Mo3NiB3 in Cmcm, face: (0 1 0), rich: Mo | DFT (r2SCAN) | surface energy of the most stable (010) termination in the Mo-rich limit 3.21 J/m^2